NaAlSi in P4/nmm, #129, Na_Al⁰ center, supercell size: 24 atoms by DFT-LDA → density of states within about 0.4 eV of the Fermi level 0.237 states/eV per atom